DFT results

Calculations on a single nickel adatom at the B-type step edge, with its triangular microfacet, on gold (111) with transition-state theory on r2SCAN+rVV10 (remark: this method missed its lab check on barriers; the adatom is metastable, as it's lower once it enters or rearranges the surface; the prefactor is assumed, and may be tenfold off; only a scale, as the barrier is under 3 kT) yield a rate per path of descending the step by exchange (250 °C) of 1.5e+11 s⁻¹ and a rate per path of descending the step by exchange (400 °C) of 2.5e+11 s⁻¹.
With transition-state theory on r2SCAN+rVV10 with RPBE's prefactor, we obtain for a single Zr adatom at an A step (with a square microfacet) of Ni(111) (remark: this method missed its lab check on barriers; the prefactor is assumed, and may be tenfold off) a rate per path of descending the step by exchange (25 °C) of 1.2e+08 s⁻¹, a rate per path of descending the step by exchange (100 °C) of 8.7e+08 s⁻¹, a rate per path of descending the step by exchange (250 °C) of 8.1e+09 s⁻¹ and a rate per path of descending the step by exchange (400 °C) of 2.8e+10 s⁻¹.
Calculations on a lone Cr adatom at a step of Al(100) whose edge runs along a close-packed row with transition-state theory on RPBE with r2SCAN+rVV10's prefactor (remark: the same calculation in r2SCAN+rVV10 missed its lab check on barriers; the prefactor is assumed, and may be tenfold off) yield a rate per path of descending the step by exchange (25 °C) of 5.8e+07 s⁻¹, a rate per path of descending the step by exchange (100 °C) of 5.5e+08 s⁻¹, a rate per path of descending the step by exchange (250 °C) of 7.3e+09 s⁻¹ and a rate per path of descending the step by exchange (400 °C) of 3e+10 s⁻¹.
Calculations on one Cr adatom at the A step of Cu(111), the step with a square microfacet with transition-state theory on PBEsol with r2SCAN+rVV10's prefactor (remark: the same calculation in r2SCAN+rVV10 missed its lab check on barriers; the prefactor is assumed, and may be tenfold off) yield a rate per path of descending the step by exchange (25 °C) of 15000 s⁻¹, a rate per path of descending the step by exchange (100 °C) of 570000 s⁻¹, a rate per path of descending the step by exchange (250 °C) of 3.8e+07 s⁻¹ and a rate per path of descending the step by exchange (400 °C) of 3.8e+08 s⁻¹.